Compound & Symmetry & Case & Method & Remark & Effective harmonic phonon energy of the q = +2 potential energy curve in the +2/+1 configuration coordinate diagram [meV] & Reorganization energy in charge state +1, from the optimized geometry of charge state +2 [eV] & HR factor, q = +1, starting at the q = +2 geometry & Effective harmonic phonon energy of the q = +1 potential energy curve in the +2/+1 configuration coordinate diagram [meV] & Full width at half maximum of the emission band at 0 K for electron capture at charge +2 [eV] \\
\hline
ordered Hf$_{0.5}$Zr$_{0.5}$O$_2$ & Pc & H–Mg defect pair (H$_\text{i}$–Mg$_\text{Hf}$), net spin 1 μB at charge +2 and 0 μB at charge +1, in a metastable form at charge +1 & HSE06 & such values missed their lab check & 30 & 1.37 & 36 & 33 & 0.56 \\